First-principles data

Formula	Symmetry	Case	Functional	Remark	Result
Pd2Si	P-62m	Sn on Si's site, the lowest of the inequivalent sites, rich limits set by the pure elements or spontaneous vacancies, ignoring other compounds	optB86b-vdW on r²SCAN geometries	not checked against measurements	heat of solution of bulk tin at the Pd-rich limit -1.54 eV; heat of solution of bulk tin at the Si-rich limit 0.48 eV
V2N	#162	gold replacing vanadium (Au_V), rich limits set by the pure elements or spontaneous vacancies, ignoring other compounds	r2SCAN meta-GGA	not checked against measurements	heat of solution of bulk gold at the V-rich limit 4.50 eV; heat of solution of bulk gold at the N-rich limit 2.85 eV